| formula | space group | theory | mean Bader basin volume (Nd) [Å³] | mean Bader basin volume (Ti) [Å³] | mean Bader basin volume (Sb) [Å³] |
|---|---|---|---|---|---|
| Nd3TiSb5 | P6_3/mcm | r²SCAN+rVV10 | 20.8 | 12.1 | 32.8 |